Computed values

Calculations on calcium carbonate (space group P321, no. 150) with r2SCAN yield a r2SCAN gap without SOC of 5.73 eV.
Calculations on Mg2AuIn2 (space group I4/mmm, no. 139) with r2SCAN yield an imaginary part of the interband dielectric function at 0.5 eV of 98, an imaginary part of the interband dielectric function at 0.75 eV of 62, an imaginary part of the interband dielectric function at 1 eV of 44, an imaginary part of the interband dielectric function at 1.25 eV of 44, an imaginary part of the interband dielectric function at 1.5 eV of 35 and an imaginary part of the interband dielectric function at 2 eV of 12.
With r2SCAN+rVV10, we obtain for NH4Li(H2PO4)2 (space group P21/c, no. 14) a band-gap shift per unit pressure of 112 meV/GPa, a calculated V(dE_g/dV) of -4.00 eV, a calculated derivative of the smallest direct gap with respect to ln V of -4.24 eV and an incompressibility K of 35.6 GPa.
Calculations on LaZnBi2 (space group I4/mmm, no. 139) with r2SCAN+rVV10 yield a volume-normalized absorption cross section of a small nanosphere in water (400–700 nm) of 11 μm²/μm³ and a volume-normalized absorption cross section of a small nanosphere in water (700–1350 nm) of 4.5 μm²/μm³.
Calculations on Pb2Cu10O4(SeO3)4Cl7 (space group Cm, no. 8) with r2SCAN+U+rVV10 yield an average net Bader charge per Pb atom of 1.43 e, an average net Bader charge per Cu atom of 1.15 e, an average net Bader charge per Se atom of 2.10 e, an average net Bader charge per Cl atom of -0.67 e and an average net Bader charge per O atom of -1.13 e.
With r2SCAN, we obtain for half-Heusler LiAuSb an average net Bader charge per Li atom of 0.87 e, an average net Bader charge per Au atom of -0.70 e and an average net Bader charge per Sb atom of -0.18 e.
Calculations on Y2Cu2SnSi (space group P-6m2, no. 187) with r2SCAN yield an electric field gradient Vzz at Y of -1.17 ×10²¹ V/m², an Y-site field-gradient asymmetry parameter of 0.00, an electric field gradient Vzz at Sn of 4.86 ×10²¹ V/m², a Sn-site field-gradient asymmetry parameter of 0.00, an electric field gradient Vzz at Si of -0.49 ×10²¹ V/m² and a Si-site field-gradient asymmetry parameter of 0.00.
With r2SCAN, we obtain for BiInRuO6 (space group P-31c, no. 163) an incompressibility of 113 GPa.
Calculations on V2RhIr (space group Cmmm, no. 65) with r2SCAN yield an incompressibility of 252 GPa.
With r2SCAN, we obtain for Na2Sn(BO3)2 (space group R-3, no. 148) a r2SCAN gap without SOC of 4.15 eV.
Calculations on TiCrSi2 (space group Pbam, no. 55) with r2SCAN yield a titanium 3d density of states at the Fermi energy per eV per titanium atom of 0.75, a chromium 3d density of states at the Fermi energy per eV per chromium atom of 0.99 and a silicon 3p density of states at the Fermi energy per eV per silicon atom of 0.13.
With r2SCAN, we obtain for Sc14HfNb (space group Amm2, no. 38) an abs(CQ) for Nb of 34.9 MHz and a highest-frequency Nb NQR line of 5.50 MHz.
Calculations on CaNTe (space group P21/c, no. 14) with r2SCAN+rVV10 yield an incompressibility of 25 GPa.
Calculations on Ti4FeRh (space group P4/mmm, no. 123) with r2SCAN yield a total magnetic moment per atom of 0.03 μB per atom.
Calculations on ScNi2Zn3 (space group P6/mmm) with r2SCAN yield a λ at the reflectance dip of 610 nm and a dip reflectivity R_dip of 47 %.
With r2SCAN, we obtain for CaMgAu (space group P4/nmm, no. 129) (remark: metallic, and in good metals electrons carry most of the heat) a K/G of 2.43, a speed of longitudinal sound waves of 3.64 km/s, a vt of 1.87 km/s, a vm of 2.10 km/s, a TD of 217 K and a minimum phonon thermal conductivity of 0.49 W/mK.
Calculations on Li3Ir2Ga3 (space group R3m) with r2SCAN yield a L* of 81, a CIE a* of 2, a color parameter b* of 4 and a chroma C* of 5.
Calculations on Ba2CaBiO6 (space group Fm-3m, no. 225) with r2SCAN yield a minimum Bi–O interatomic distance of 2.08 Å, a minimum Ca–O interatomic distance of 2.25 Å and a minimum Ba–O interatomic distance of 3.06 Å.
With r2SCAN+U, we obtain for NaMnScF6 (space group P42nm, no. 102) a μ0M of 0.48 T.
Calculations on Pr2CoPtO6 (space group P21/c, no. 14) with r2SCAN+U yield a formation energy of -2.41 eV/atom.
With r2SCAN, we obtain for RuZn3 (space group I4/mmm, no. 139) a modulus of elasticity in shear of 72.3 GPa, a Young modulus of 187 GPa, a Poisson coefficient of 0.30, a crystal density of 9.13 g/cc, an incompressibility K of 152 GPa and an elastic anisotropy (universal index) of 0.86.
With r2SCAN+rVV10, we obtain for C6H6LiNO4 (space group P21/c) an average net Bader charge per Li atom of 0.90 e, an average net Bader charge per C atom of 0.44 e, an average net Bader charge per O atom of -1.16 e, an average net Bader charge per N atom of -0.73 e and an average net Bader charge per H atom of 0.30 e.
Calculations on Sr3Si2 (space group P4/mbm) with r2SCAN yield a shortest Si–Si bond length of 2.40 Å and a minimum Sr–Si interatomic distance of 3.31 Å.
With r2SCAN+rVV10, we obtain for In3AsTeSe2 (space group Cm, no. 8) a centre of gravity of the occupied As 4p states with respect to the top of the valence band of -2.65 eV, a Te 5s orbital occupancy per atom of 1.7, a centre of gravity of the occupied Te 5s states with respect to the top of the valence band of -10.93 eV, a Te 5p orbital occupancy per atom of 4.2, a centre of gravity of the occupied Te 5p states with respect to the top of the valence band of -2.46 eV and a Se 4p orbital occupancy per atom of 4.5.
Calculations on Ba2CuMgFe2F14 (space group C2/c) with r2SCAN+U yield an avg. Bader vol. (Ba) of 22.9 Å3, an avg. Bader vol. (Cu) of 9.0 Å3, an avg. Bader vol. (Mg) of 5.1 Å3, an avg. Bader vol. (Fe) of 7.2 Å3 and an avg. Bader vol. (F) of 13.4 Å3.
With r2SCAN+rVV10, we obtain for C15H11Cl2NO2 (space group P-1, no. 2) an a-axis hole mass mh,a of 1.1 mₑ and a hole effective mass at 10° from [1−1−1] of 15 mₑ.
With r2SCAN, we obtain for Ca6Al2N (space group I4/mmm, no. 139) a density of electronic states at εF of 0.69 per eV per atom.
Calculations on Mg2ZrZn4 (space group Immm, no. 71) with r2SCAN yield an avg. Bader vol. (Mg) of 7.2 Å3, an avg. Bader vol. (Zr) of 15.9 Å3 and an avg. Bader vol. (Zn) of 22.9 Å3.
Calculations on SrZn2O3 (space group Immm, no. 71) with GW (G0W0@r2SCAN) yield a quasi-particle pole strength at the valence band top of 0.77 and a quasiparticle weight at the conduction band minimum of 0.83.
Calculations on La3O2F5 (space group Pnma, no. 62) with r2SCAN yield an effective mass of electrons of 40.00 mₑ.
Calculations on ScHf3Zn8 (space group P3m1, no. 156) with r2SCAN yield a modulus of elasticity in shear of 69.5 GPa, a Young modulus of 173 GPa, a Poisson coefficient of 0.24, a crystal density of 9.41 g/cc, an incompressibility K of 113 GPa and an elastic anisotropy (universal index) of 0.00.
With r2SCAN+rVV10, we obtain for LiInNpCl6 (space group P-31c, no. 163) an effective valence band density of states (300 K) of 2.5e+19 per cm³, a ΔE to next VB (same spin) of 0.12 eV and a ΔE to VB top of opposite spin of 0.05 eV.